1. KRb4AuO2Te in P4/mmm: DFT-PBEsol (remark: doubtful) hole mass (harmonic mean over directions) 1.890 m_e
2. Au-Ag compound Au2Ag in I4/mmm, (001) face, 6.1 Å thick: BEEF-vdW (remark: doubtful) work function 5.16 eV
3. (010)-oriented La3PSe2 surface in C2/m, 12.7 Å thick: HSE12s (remark: doubtful: it includes the strain energy of another functional's geometry) surface energy 1.24 J/m²
4. V3WAl2C2 in P3m1, neutral V-on-Al antisite (next to 6 Al, 3 V and 3 W), 32-atom cell, from the pure elements: N12 (remark: doubtful: it includes the strain energy of another functional's geometry) formation energy 0.80 eV
5. LiVN2 in I-42d, Hg substituting for Li, 1 in 8: SCAN+rVV10 (remark: doubtful: it includes the strain energy of another functional's geometry) substitution energy 3.72 eV
6. Ca-Ru-Ga compound CaRuGa2 in Pnma: PET-OMAD-S (machine-learned potential) formation energy -0.45 eV per atom
7. Nb-Co-Al compound NbCo2Al3 in P4/mmm, neutral aluminum vacancy (4-fold site), vs. pure elements, 24 atoms/cell: DFT (r2SCAN) (remark: doubtful) formation energy 3.17 eV
8. MgCdZn2Te4 (magnesium cadmium zinc telluride) in P3m1, (11-20) face, 6.6 Å thick: hybrid DFT (HSE06) calculated smallest direct gap 2.979 eV